[r2SCAN with HSE06 band edges] Mo3Si/Si(100) Schottky junction, with segregated Sn (remark: this method failed its lab check): electron Schottky barrier = 0.48 eV, hole Schottky barrier = 0.64 eV